Simulation summary

| Compound | Symmetry | System | Functional | Result |
|---|---|---|---|---|
| CrNiRh2 | P4/mmm | - | DFT (r2SCAN) | net spin moment 0.19 Bohr magnetons per atom |
| HgGaSbTe | R3m | - | r2SCAN+rVV10, at 300 K with vibrations | V(300 K) from r2SCAN with phonon contributions 31.53 Å3/atom |
| InSb3Se6 | #160 | - | r2SCAN+rVV10 | net spin moment 0.00 Bohr magnetons per atom |
| Ba2ZnN2(211) slab | #139 | - | r2SCAN+rVV10 | E_surf 0.63 J m-2 |
| AuBi2 | #205 | - | r2SCANh | volume 28.0 Å3/atom |
| Hf2ZrN4 | #227 | - | DFT (r2SCAN) | formation energy per atom -1.84 eV atom⁻¹ |
| dipotassium tetrabromopalladate (K2PdBr4) | #123 | - | r2SCAN+rVV10 | bulk modulus K 15 GPa |
| BiAsO4 | P21/c | - | DD-r2SCANH with spin-orbit coupling | bandgap difference (lowest direct − fundamental, DD-r2SCANH) 0.10 eV |
| ordered In0.25Ga0.75N | #8 | - | HSE06 with spin-orbit coupling where it matters, over all directions | average electron effective mass 0.18 mₑ |
| YSc3O6 | #11 | temperature: 300, carriers: electrons, doping: 19 | DFT (r2SCAN) | longitudinal elastic constant supplied to AMSET 304 GPa |
| ordered Cd0.25Zn0.75Se | #215 | interstitial Pd atom | DFT (r2SCAN) | binding energy of a single interstitial Pd atom -1.35 eV; excess volume of the cell with one added Pd atom over the pristine cell 9.6 Å3; change in the cell's net magnetic moment due to a single palladium interstitial 0.00 Bohr magnetons |
| Ba2ZnO3(011) slab | #62 | - | DFT (r2SCAN) | E_surf 0.67 J m-2 |
| Ag3SnTe3 | P21/c | - | r2SCAN+rVV10 | mass density 6.40 g cm⁻³; E_hull (compound itself excluded from the hull) 120 meV/atom; cohesive energy per atom 2.96 eV atom⁻¹ |
| CuPt3(SO4)4 | #2 | - | DFT (r2SCAN) | volume 14.3 Å3/atom |
| ScNb2Al4 | #139 | - | DFT (r2SCAN) | net spin moment 0.00 Bohr magnetons per atom |
| Ba15Zr4Ti12SnO48 | #8 | - | HSEsol | volume 13.0 Å3/atom |